Calculated properties

crystal  symmetry  system  functional  lattice thermal conductivity (κ_l) along [100] [W m⁻¹ K⁻¹]  lattice thermal conductivity along [010] [W m⁻¹ K⁻¹]  phonon thermal conductivity parallel to c [W m⁻¹ K⁻¹]
AlLaO6Pt  P312  at T = 300 K  r2SCAN  4.0  4.0  3.7